Calculations on a platinum silicide (101)/cubic germanium telluride (111) stack with r2SCAN+rVV10 (remark: this method failed a lab check: work of separation) yield a work of separation (WoS) of 1.30 J/m².

With r2SCAN+rVV10, we obtain for a lead(111)/gadolinium indate (11-20) stack (remark: this method failed a lab check: work of separation) a work of separation (WoS) of 0.776 J/m².

Calculations on a magnesium ditelluride (110)/copper indium sulfide (110) stack with r2SCAN+rVV10 yield a work of separation (WoS) of 0.526 J/m², a shortest nearest-neighbor distance across the interface of 2.58 angstrom and an interfacial dipole energy of -0.265 eV.

Calculations on MgI2 on SnSe2 with r2SCAN+rVV10 with HSE06 band edges (remark: this method failed a lab check: barrier for holes) yield a band offset VBM(SnSe2) − VBM(MgI2) of 0.262 eV.

Calculations on a HoMg(100)/tantalum ditelluride (20-1) stack with r2SCAN+rVV10 yield a work of separation (WoS) of 1.93 J/m², a shortest nearest-neighbor distance across the interface of 2.97 angstrom and a CPD of -1.91 eV.

Calculations on a Zr2N2S(0001)/titanium dioxide (101) (I41/amd) stack with r2SCAN+rVV10 yield a work of separation (WoS) of 1.00 J/m², a shortest nearest-neighbor distance across the interface of 1.96 angstrom and an interfacial dipole energy of -0.570 eV.

Calculations on a TbMg(110)/cadmium telluride (110) stack with r2SCAN+rVV10 with HSE06 band edges (remark: this method failed a lab check: a barrier's change between two metals on one substrate; 4f levels left out) yield an Ec − EF at the interface of 0.0769 eV and an EF − Ev at the interface of 1.21 eV.

With HSE06 with r2SCAN's spin-orbit shift, we obtain for the tungsten diselenide/germanium diiodide vdW heterojunction a calculated band gap Eg of GeI2 of 2.66 eV and a calculated band gap Eg of WSe2 of 1.72 eV.

With r2SCAN+rVV10, we obtain for Fdd2 Ba3P4(110) on F-43m GaSb(110), fit 2 a work of separation (WoS) of 0.675 J/m², a shortest nearest-neighbor distance across the interface of 2.35 angstrom and an interfacial dipole energy of -1.83 eV.

With r2SCAN+rVV10 with HSE06 band edges, we obtain for Imma Ca3GeO(121) on P42/mnm SnO2(110) a band offset VBM(Ca3GeO) − VBM(SnO2) of 3.52 eV and a band offset CBM(Ca3GeO) − CBM(SnO2) of 1.28 eV.

With r2SCAN with HSE06 band edges, we obtain for Mg on ZnS(110) (remark: this method failed a lab check: a barrier's change between two contacts on one III–V crystal; this method failed a lab check: a barrier's change between two nitrides or other such compounds on Si or Ge) an Ec − EF at the interface of 1.18 eV and an EF − Ev at the interface of 2.18 eV. As measured, Mg on ZnS has a Schottky barrier for electrons of 0.82 eV (298 K, vacuum-cleaved surface, photoresponse).

With DFT (r2SCAN), we obtain for chalcopyrite MgGeP2 a strain ε of the best symmetry-retaining coincidence lattice with Si(001) of 5.6 %, a minimum coincidence cell area A_min on Si(001) (misfit ≤ 2%) of 133 Å², a lattice mismatch strain with Si(001) for the best simple match that retains symmetry of 5.56 % and an epitaxial strain on Si(001) (best simple match) of 5.6 %.

With r2SCAN+rVV10 with HSE06 band edges, we obtain for an indium(101)/monoclinic alumina(100) stack (remark: this method failed a lab check: a barrier's change between two metals on one substrate) an Ec − EF at the interface of 2.33 eV and an EF − Ev at the interface of 4.31 eV.

Calculations on Pna21 BeSiN2(100) on C2/m Ga2O3(100) with r2SCAN+rVV10 with HSE06 band edges yield a band offset VBM(BeSiN2) − VBM(Ga2O3) of 1.32 eV and a band offset CBM(BeSiN2) − CBM(Ga2O3) of 3.66 eV.

With r2SCAN+rVV10, we obtain for a lithium(111)/samarium(0001) stack a work of separation (WoS) of 1.31 J/m², a shortest nearest-neighbor distance across the interface of 2.97 angstrom and a CPD of -0.479 eV.

With r2SCAN+rVV10, we obtain for an osmium(0001)/strontium metasilicate (10-1) stack a shortest nearest-neighbor distance across the interface of 2.05 angstrom and an interfacial dipole energy of 1.19 eV.